HSE06 ΔSCF on r²SCAN+rVV10 geometries predicts that a surface Ti atom (bonded to 5 O, and to N of the adsorbate; 0.6 Å below the adsorbate-free surface's top heavy atom) beside intact adsorbed SiMe3(NMe2) on clean anatase TiO2(101) (surface coverage 0.86 nm⁻²) (remark: its lab check passed, but had no case like this; less sure, as electrons probably drifted into a level that the hole pulls down; less sure for a transition metal in a compound) has a Ti 2p3/2 BE shift from the substrate signal of -0.09 eV. r²SCAN ΔSCF on r²SCAN+rVV10 geometries predicts that a surface Ti atom (bonded to 8 Si, and to Si of the adsorbate; level with the adsorbate-free surface's top heavy atom; one of 2 alike) beside reacted SiCl2 (split into Si (on Si and Ti) and 2 × Cl (on Ti)) on bare (001) surface of C54-TiSi2 (surface coverage 0.64 nm⁻²) (remark: its lab check passed, but had no case like this; the thin slab distorts; the surface is metastable, as it has a lower form; other products may be lower) has a Ti 2p3/2 BE shift from the substrate signal of 0.55 eV, a Ti 2p3/2 CLS in the initial-state approximation, relative to the substrate peak of 0.88 eV and a core-hole screening contribution to the Ti 2p3/2 BE shift relative to the substrate signal of -0.33 eV. PBEsol ΔSCF on r²SCAN+rVV10 geometries gives a surface Ti atom (bonded to 5 N, and to Si of the adsorbate; 0.1 Å below the adsorbate-free surface's top heavy atom) beside reacted SiMeCl3 (split into CH3Cl2Si (on Ti) and Cl (on Ti)) on clean TiN(100) (surface coverage 0.86 nm⁻²) (remark: its lab check passed, but had no case like this; other products may be lower) a Ti 2p3/2 BE shift from the substrate signal of -0.03 eV.